Computed values

zinc-blende SiGe in F-43m, Cu on Si's site, an ordered alloy, charge -2, spin 1/2, about Cs symmetry, nucleus: Ge with 1 Cu at 2.36 Å and 3 Si at 2.38 to 2.41 Å, with the most spin by HSE06 (remark: the isotropic part lacks core polarization) -> isotropic ⁷³Ge hyperfine coupling a -99.7 MHz, axial ⁷³Ge hyperfine coupling b (A∥ = a + 2b) -11.0 MHz